When GeSi7 (space group P3m1) (-1% biaxial strain in the (10-10) plane) is calculated with GGA-PBEsol, the average volume per atom is 20.0 Å^3/atom. We ran r2SCAN+D3(BJ) on orthorhombic YAgTe₂ (space group P2₁2₁2₁) and found that its average volume per atom is 29.3 Å^3/atom.